Calculated properties

Q: What does collision-limit rate theory on ωB97M-V//ωB97X-D3(BJ) give for the gas-phase formation of YHCl2 and AlH2Cl from YCl3 and AlH3 via ligand exchange (remark: not checked against measurements; no saddle was found, and the real rate may be far lower; the pair may be trapped as a complex)?
A: The log10 of an upper bound on the reaction probability per collision (100 °C, high-pressure limit) is -7.8, the log10 of an upper bound on the reaction probability per collision (200 °C, high-pressure limit) is -5.8, the log10 of an upper bound on the reaction probability per collision (300 °C, high-pressure limit) is -4.5 and the log10 of an upper bound on the reaction probability per collision (400 °C, high-pressure limit) is -3.6.

Q: What does collision-limit rate theory on ωB97M-V//ωB97X-D3(BJ) give for the gas-phase ligand exchange ScCl3 + AlI3 → ScCl2I + AlClI2 (remark: not checked against measurements; no saddle was found, and the real rate may be far lower; one step's saddle wasn't found in DFT; the pair may be trapped as a complex)?
A: The log10 of an upper bound on the reaction probability per collision (100 °C, high-pressure limit) is -0.1, the log10 of an upper bound on the reaction probability per collision (200 °C, high-pressure limit) is -0.1, the log10 of an upper bound on the reaction probability per collision (300 °C, high-pressure limit) is -0.1 and the log10 of an upper bound on the reaction probability per collision (400 °C, high-pressure limit) is -0.1.

Q: What does collision-limit rate theory on ωB97M-V//ωB97X-D3(BJ) give for the gas-phase formation of MoClI3 and AlCl2I from MoI4 and AlCl3 via ligand exchange (remark: not checked against measurements; no saddle was found, and the real rate may be far lower)?
A: The log10 of an upper bound on the reaction probability per collision (100 °C, high-pressure limit) is -1.1, the log10 of an upper bound on the reaction probability per collision (200 °C, high-pressure limit) is -0.7, the log10 of an upper bound on the reaction probability per collision (300 °C, high-pressure limit) is -0.4 and the log10 of an upper bound on the reaction probability per collision (400 °C, high-pressure limit) is -0.3.

Task: estimate the collision-limit rate theory on ωB97M-V//ωB97X-D3(BJ) result for the gas-phase reaction Hf(N(CH3)2)4 + SiH(NH2)3 → HfH(N(CH3)2)3 + Si(NH2)3(N(CH3)2) (second reactant: a molecular model of a hydride on nitride; surface modeled: silicon nitride) (remark: not checked against measurements; no saddle was found, and the real rate may be far lower).
Answer: log10 of an upper bound on the reaction probability per collision (100 °C, high-pressure limit) -3.6, log10 of an upper bound on the reaction probability per collision (200 °C, high-pressure limit) -2.9, log10 of an upper bound on the reaction probability per collision (300 °C, high-pressure limit) -2.5 and log10 of an upper bound on the reaction probability per collision (400 °C, high-pressure limit) -2.1

Task: estimate the collision-limit rate theory on ωB97M-V//ωB97X-D3(BJ) result for the gas-phase formation of AlH(CH3)2 and AlH2Cl from Al(CH3)2Cl and AlH3 via ligand exchange (remark: not checked against measurements; no saddle was found, and the real rate may be far lower; the pair may be trapped as a complex).
Answer: log10 of an upper bound on the reaction probability per collision (100 °C, high-pressure limit) -0.7, log10 of an upper bound on the reaction probability per collision (200 °C, high-pressure limit) -0.5, log10 of an upper bound on the reaction probability per collision (300 °C, high-pressure limit) -0.4 and log10 of an upper bound on the reaction probability per collision (400 °C, high-pressure limit) -0.3

Q: What does collision-limit rate theory on ωB97M-V//ωB97X-D3(BJ) give for the protonolysis channel of the gas-phase ScCl3 + (CH3)2NNH2 reaction leading to Sc(CH3N(CH3)NH)Cl2 + HCl (remark: this method missed its lab check on rates; no saddle was found, and the real rate may be far lower; the pair may be trapped as a complex)?
A: The log10 of an upper bound on the reaction probability per collision (100 °C, high-pressure limit) is -2.7, the log10 of an upper bound on the reaction probability per collision (200 °C, high-pressure limit) is -2.4, the log10 of an upper bound on the reaction probability per collision (300 °C, high-pressure limit) is -2.2 and the log10 of an upper bound on the reaction probability per collision (400 °C, high-pressure limit) is -2.0.

Task: estimate the collision-limit rate theory on ωB97M-V//ωB97X-D3(BJ) result for the gas-phase formation of HfH(CH3O)3 and BH2OCH3 from Hf(CH3O)4 and BH3 via ligand exchange (remark: not checked against measurements; no saddle was found, and the real rate may be far lower; the pair may be trapped as a complex).
Answer: log10 of an upper bound on the reaction probability per collision (100 °C, high-pressure limit) -0.1

Task: estimate the collision-limit rate theory on ωB97M-V//ωB97X-D3(BJ) result for the gas-phase formation of NbClF4 and Al(CH3)2F from NbF5 and Al(CH3)2Cl via ligand exchange (remark: not checked against measurements; no saddle was found, and the real rate may be far lower; the pair may be trapped as a complex).
Answer: log10 of an upper bound on the reaction probability per collision (100 °C, high-pressure limit) -0.7, log10 of an upper bound on the reaction probability per collision (200 °C, high-pressure limit) -0.5, log10 of an upper bound on the reaction probability per collision (300 °C, high-pressure limit) -0.4 and log10 of an upper bound on the reaction probability per collision (400 °C, high-pressure limit) -0.4

Task: estimate the collision-limit rate theory on ωB97M-V//ωB97X-D3(BJ) result for the gas-phase protolysis Ni(tmeda)Cl2 + N2H4 → Ni(NH2NH)(tmeda)Cl + HCl (tmeda: tetramethylethylenediamine) (remark: this method missed its lab check on rates; no saddle was found, and the real rate may be far lower; a ground state's spin is unsure).
Answer: log10 of an upper bound on the reaction probability per collision (100 °C, high-pressure limit) -20.0, log10 of an upper bound on the reaction probability per collision (200 °C, high-pressure limit) -15.9, log10 of an upper bound on the reaction probability per collision (300 °C, high-pressure limit) -13.3 and log10 of an upper bound on the reaction probability per collision (400 °C, high-pressure limit) -11.4

Q: What does collision-limit rate theory on ωB97M-V//ωB97X-D3(BJ) give for the gas-phase ligand exchange ZnCl2 + BH3 → ZnHCl + BH2Cl (remark: not checked against measurements; no saddle was found, and the real rate may be far lower)?
A: The log10 of an upper bound on the reaction probability per collision (100 °C, high-pressure limit) is -0.7, the log10 of an upper bound on the reaction probability per collision (200 °C, high-pressure limit) is -0.5, the log10 of an upper bound on the reaction probability per collision (300 °C, high-pressure limit) is -0.4 and the log10 of an upper bound on the reaction probability per collision (400 °C, high-pressure limit) is -0.3.

Task: estimate the collision-limit rate theory on ωB97M-V//ωB97X-D3(BJ) result for the gas-phase ligand exchange InCp + AlH3 → InH + AlH2Cp (remark: not checked against measurements; no saddle was found, and the real rate may be far lower; one step's saddle wasn't found in DFT).
Answer: log10 of an upper bound on the reaction probability per collision (100 °C, high-pressure limit) -10.1, log10 of an upper bound on the reaction probability per collision (200 °C, high-pressure limit) -7.8, log10 of an upper bound on the reaction probability per collision (300 °C, high-pressure limit) -6.4 and log10 of an upper bound on the reaction probability per collision (400 °C, high-pressure limit) -5.4

Task: estimate the collision-limit rate theory on ωB97M-V//ωB97X-D3(BJ) result for the gas-phase formation of HfHI3 and Al(CH3)2I from HfI4 and AlH(CH3)2 via ligand exchange (remark: not checked against measurements; no saddle was found, and the real rate may be far lower).
Answer: log10 of an upper bound on the reaction probability per collision (100 °C, high-pressure limit) -2.3, log10 of an upper bound on the reaction probability per collision (200 °C, high-pressure limit) -1.6, log10 of an upper bound on the reaction probability per collision (300 °C, high-pressure limit) -1.1 and log10 of an upper bound on the reaction probability per collision (400 °C, high-pressure limit) -0.7

Task: estimate the collision-limit rate theory on ωB97M-V//ωB97X-D3(BJ) result for the gas-phase protolysis Rh(Me-amd)(CO)2 + HI → RhI(CO)2 + HMe-amd (HMe-amd: N,N'-dimethylacetamidine, Me-amd: N,N'-dimethylacetamidinate) (remark: this method missed its lab check on rates; no saddle was found, and the real rate may be far lower; the pair may be trapped as a complex).
Answer: log10 of an upper bound on the reaction probability per collision (100 °C, high-pressure limit) -0.3 and log10 of an upper bound on the reaction probability per collision (200 °C, high-pressure limit) -0.1

Task: estimate the collision-limit rate theory on ωB97M-V//ωB97X-D3(BJ) result for the protonolysis channel of the gas-phase AlF3 + HN(CH3)2 reaction leading to Al(N(CH3)2)F2 + HF (remark: this method missed its lab check on rates; no saddle was found, and the real rate may be far lower; the pair may be trapped as a complex).
Answer: log10 of an upper bound on the reaction probability per collision (100 °C, high-pressure limit) -11.6, log10 of an upper bound on the reaction probability per collision (200 °C, high-pressure limit) -9.4, log10 of an upper bound on the reaction probability per collision (300 °C, high-pressure limit) -7.8 and log10 of an upper bound on the reaction probability per collision (400 °C, high-pressure limit) -6.8

Q: What does collision-limit rate theory on ωB97M-V//ωB97X-D3(BJ) give for the gas-phase formation of Ga(CH3)2Cl and Al(CH3)3 from Ga(CH3)3 and Al(CH3)2Cl via ligand exchange (remark: not checked against measurements; no saddle was found, and the real rate may be far lower)?
A: The log10 of an upper bound on the reaction probability per collision (100 °C, high-pressure limit) is -3.3, the log10 of an upper bound on the reaction probability per collision (200 °C, high-pressure limit) is -2.6, the log10 of an upper bound on the reaction probability per collision (300 °C, high-pressure limit) is -2.2 and the log10 of an upper bound on the reaction probability per collision (400 °C, high-pressure limit) is -1.9.

Q: What does collision-limit rate theory on ωB97M-V//ωB97X-D3(BJ) give for the gas-phase protolysis Rh(C2H4)2(acac) + CH3OH → Rh(C2H4)2(CH3O) + Hacac (Hacac: acetylacetone (enol), acac: acetylacetonate) (remark: this method missed its lab check on rates; no saddle was found, and the real rate may be far lower)?
A: The log10 of an upper bound on the reaction probability per collision (100 °C, high-pressure limit) is -17.1, the log10 of an upper bound on the reaction probability per collision (200 °C, high-pressure limit) is -13.1, the log10 of an upper bound on the reaction probability per collision (300 °C, high-pressure limit) is -10.5 and the log10 of an upper bound on the reaction probability per collision (400 °C, high-pressure limit) is -8.7.

Q: What does collision-limit rate theory on ωB97M-V//ωB97X-D3(BJ) give for the gas-phase ligand exchange CuCl + SiH3N(CH3)2 → Cu(N(CH3)2) + SiH3Cl (remark: not checked against measurements; no saddle was found, and the real rate may be far lower; the pair may be trapped as a complex)?
A: The log10 of an upper bound on the reaction probability per collision (100 °C, high-pressure limit) is -15.5, the log10 of an upper bound on the reaction probability per collision (200 °C, high-pressure limit) is -12.2, the log10 of an upper bound on the reaction probability per collision (300 °C, high-pressure limit) is -10.0 and the log10 of an upper bound on the reaction probability per collision (400 °C, high-pressure limit) is -8.5.

Q: What does collision-limit rate theory on ωB97M-V//ωB97X-D3(BJ) give for the oxidative addition reaction Co(CO)3 + SiH4 → CoH(SiH3)(CO)3 in the gas phase (remark: this method missed its lab check on rates; no saddle was found, and the real rate may be far lower; one step's saddle wasn't found in DFT; may be far slower at low pressure; the bond is only partly broken in the product)?
A: The log10 of an upper bound on the reaction probability per collision (400 °C, high-pressure limit) is -0.1.

Task: estimate the collision-limit rate theory on ωB97M-V//ωB97X-D3(BJ) result for the formation of Al(SiCl3)(CH3)2 from Al(CH3)2Cl and SiCl2 via gas-phase insertion (remark: this method missed its lab check on rates; no saddle was found, and the real rate may be far lower; may be far slower at low pressure).
Answer: log10 of an upper bound on the reaction probability per collision (300 °C, high-pressure limit) -0.3 and log10 of an upper bound on the reaction probability per collision (400 °C, high-pressure limit) -0.8

Q: What does collision-limit rate theory on ωB97M-V//ωB97X-D3(BJ) give for the gas-phase ligand exchange RuCp2 + Al(CH3)3 → Ru(CH3)Cp + Al(CH3)2Cp (remark: not checked against measurements; no saddle was found, and the real rate may be far lower; one step's saddle wasn't found in DFT)?
A: The log10 of an upper bound on the reaction probability per collision (100 °C, high-pressure limit) is -39.2, the log10 of an upper bound on the reaction probability per collision (200 °C, high-pressure limit) is -30.3, the log10 of an upper bound on the reaction probability per collision (300 °C, high-pressure limit) is -24.6 and the log10 of an upper bound on the reaction probability per collision (400 °C, high-pressure limit) is -20.5.

Task: estimate the collision-limit rate theory on ωB97M-V//ωB97X-D3(BJ) result for the gas-phase formation of ScHCl2 and SiCl(CH3)3 from ScCl3 and SiH(CH3)3 via ligand exchange (remark: not checked against measurements; no saddle was found, and the real rate may be far lower).
Answer: log10 of an upper bound on the reaction probability per collision (100 °C, high-pressure limit) -13.2, log10 of an upper bound on the reaction probability per collision (200 °C, high-pressure limit) -10.2, log10 of an upper bound on the reaction probability per collision (300 °C, high-pressure limit) -8.3 and log10 of an upper bound on the reaction probability per collision (400 °C, high-pressure limit) -6.9

Task: estimate the collision-limit rate theory on ωB97M-V//ωB97X-D3(BJ) result for the gas-phase ligand exchange NbF5 + AlCl3 → NbClF4 + AlCl2F (remark: not checked against measurements; no saddle was found, and the real rate may be far lower; the pair may be trapped as a complex).
Answer: log10 of an upper bound on the reaction probability per collision (100 °C, high-pressure limit) -0.4, log10 of an upper bound on the reaction probability per collision (200 °C, high-pressure limit) -0.3, log10 of an upper bound on the reaction probability per collision (300 °C, high-pressure limit) -0.2 and log10 of an upper bound on the reaction probability per collision (400 °C, high-pressure limit) -0.2

Task: estimate the collision-limit rate theory on ωB97M-V//ωB97X-D3(BJ) result for the gas-phase ligand exchange AlF3 + Al(CH3)2Cl → AlClF2 + Al(CH3)2F (remark: not checked against measurements; no saddle was found, and the real rate may be far lower; the pair may be trapped as a complex).
Answer: log10 of an upper bound on the reaction probability per collision (100 °C, high-pressure limit) -0.1, log10 of an upper bound on the reaction probability per collision (200 °C, high-pressure limit) -0.1, log10 of an upper bound on the reaction probability per collision (300 °C, high-pressure limit) -0.1 and log10 of an upper bound on the reaction probability per collision (400 °C, high-pressure limit) -0.1

Task: estimate the collision-limit rate theory on ωB97M-V//ωB97X-D3(BJ) result for SiH2I2 + CH3 → SiH2I + CH3I (abstraction, gas phase) (remark: no saddle was found, and the real rate may be far lower; a second search found a slower path, over a saddle).
Answer: log10 of an upper bound on the reaction probability per collision (100 °C, high-pressure limit) -9.0, log10 of an upper bound on the reaction probability per collision (200 °C, high-pressure limit) -7.0, log10 of an upper bound on the reaction probability per collision (300 °C, high-pressure limit) -5.8 and log10 of an upper bound on the reaction probability per collision (400 °C, high-pressure limit) -4.9

Q: What does collision-limit rate theory on ωB97M-V//ωB97X-D3(BJ) give for the gas-phase ligand exchange TiF4 + AlCl3 → TiClF3 + AlCl2F (remark: not checked against measurements; no saddle was found, and the real rate may be far lower)?
A: The log10 of an upper bound on the reaction probability per collision (100 °C, high-pressure limit) is -0.2, the log10 of an upper bound on the reaction probability per collision (200 °C, high-pressure limit) is -0.1, the log10 of an upper bound on the reaction probability per collision (300 °C, high-pressure limit) is -0.1 and the log10 of an upper bound on the reaction probability per collision (400 °C, high-pressure limit) is -0.1.

Task: estimate the collision-limit rate theory on ωB97M-V//ωB97X-D3(BJ) result for the gas-phase proton-transfer reaction InF3 + CH3OH → In(CH3O)F2 + HF (remark: this method missed its lab check on rates; no saddle was found, and the real rate may be far lower).
Answer: log10 of an upper bound on the reaction probability per collision (100 °C, high-pressure limit) -3.4, log10 of an upper bound on the reaction probability per collision (200 °C, high-pressure limit) -2.8, log10 of an upper bound on the reaction probability per collision (300 °C, high-pressure limit) -2.3 and log10 of an upper bound on the reaction probability per collision (400 °C, high-pressure limit) -2.0

Task: estimate the collision-limit rate theory on ωB97M-V//ωB97X-D3(BJ) result for the formation of Hf(SiCl2I)I3 from HfI4 and SiCl2 via gas-phase insertion (remark: this method missed its lab check on rates; no saddle was found, and the real rate may be far lower; may be far slower at low pressure; the bond is only partly broken in the product).
Answer: log10 of an upper bound on the reaction probability per collision (200 °C, high-pressure limit) -0.2, log10 of an upper bound on the reaction probability per collision (300 °C, high-pressure limit) -0.6 and log10 of an upper bound on the reaction probability per collision (400 °C, high-pressure limit) -1.2

Q: What does collision-limit rate theory on ωB97M-V//ωB97X-D3(BJ) give for the gas-phase reaction Al(CH3CH(CH3)O)(CH3)2 + B(OH)(OSiH3)2 → Al(OB(OSiH3)2)(CH3)2 + CH3CH(CH3)OH (second reactant: a molecular model of boron's hydroxyl; surface modeled: silica) (remark: not checked against measurements; no saddle was found, and the real rate may be far lower; the pair has a much lower bound form, so the molecule may stay on the site instead; the new group bends back onto the metal, which a surface may not allow)?
A: The log10 of an upper bound on the reaction probability per collision (200 °C, high-pressure limit) is -0.1, the log10 of an upper bound on the reaction probability per collision (300 °C, high-pressure limit) is -0.1 and the log10 of an upper bound on the reaction probability per collision (400 °C, high-pressure limit) is -0.2.

Task: estimate the collision-limit rate theory on ωB97M-V//ωB97X-D3(BJ) result for the metathesis reaction ScBr3(g) + SiH3N(CH3)2(g) → Sc(N(CH3)2)Br2(g) + SiH3Br(g) (remark: not checked against measurements; no saddle was found, and the real rate may be far lower; the pair may be trapped as a complex).
Answer: log10 of an upper bound on the reaction probability per collision (100 °C, high-pressure limit) -5.8, log10 of an upper bound on the reaction probability per collision (200 °C, high-pressure limit) -4.7, log10 of an upper bound on the reaction probability per collision (300 °C, high-pressure limit) -3.9 and log10 of an upper bound on the reaction probability per collision (400 °C, high-pressure limit) -3.4

Task: estimate the collision-limit rate theory on ωB97M-V//ωB97X-D3(BJ) result for the gas-phase formation of ZrHCl3 and AlH2Cl from ZrCl4 and AlH3 via ligand exchange (remark: not checked against measurements; no saddle was found, and the real rate may be far lower).
Answer: log10 of an upper bound on the reaction probability per collision (100 °C, high-pressure limit) -3.1, log10 of an upper bound on the reaction probability per collision (200 °C, high-pressure limit) -2.1, log10 of an upper bound on the reaction probability per collision (300 °C, high-pressure limit) -1.5 and log10 of an upper bound on the reaction probability per collision (400 °C, high-pressure limit) -1.1

Q: What does collision-limit rate theory on ωB97M-V//ωB97X-D3(BJ) give for the gas-phase formation of TiBr3Cl and Al(CH3)2Br from TiBr4 and Al(CH3)2Cl via ligand exchange (remark: not checked against measurements; no saddle was found, and the real rate may be far lower)?
A: The log10 of an upper bound on the reaction probability per collision (100 °C, high-pressure limit) is -0.1, the log10 of an upper bound on the reaction probability per collision (200 °C, high-pressure limit) is -0.1, the log10 of an upper bound on the reaction probability per collision (300 °C, high-pressure limit) is -0.1 and the log10 of an upper bound on the reaction probability per collision (400 °C, high-pressure limit) is -0.1.

Q: What does collision-limit rate theory on ωB97M-V//ωB97X-D3(BJ) give for the gas-phase proton-transfer reaction NiCl2 + CH3OH → Ni(CH3O)Cl + HCl (remark: this method missed its lab check on rates; no saddle was found, and the real rate may be far lower)?
A: The log10 of an upper bound on the reaction probability per collision (100 °C, high-pressure limit) is -7.4, the log10 of an upper bound on the reaction probability per collision (200 °C, high-pressure limit) is -5.7, the log10 of an upper bound on the reaction probability per collision (300 °C, high-pressure limit) is -4.6 and the log10 of an upper bound on the reaction probability per collision (400 °C, high-pressure limit) is -3.9.